Computed values

At the HSE06-D3//r²SCAN+rVV10 level, FeCp2 adsorbed on α-cristobalite SiO2(101) with 4.9 single silanols per nm² (associative (non-dissociative) adsorption at 0.61 nm⁻²) (remark: the same calculation in r2SCAN+rVV10 missed its lab check) shows an adsorption energy E_ads (negative = exothermic) of -0.74 eV.
At the RPBE-D3//r²SCAN+rVV10 level, H₂O₂ adsorbed on silicon (100)-(2×1) with one OH and one H on every dimer, the OH groups lined up on the same side of the row (associative (non-dissociative) adsorption at 0.85 nm⁻²) (remark: not checked against measurements; at best metastable, as a reacted form is lower in r2SCAN+rVV10) shows an adsorption energy E_ads (negative = exothermic) of -0.58 eV.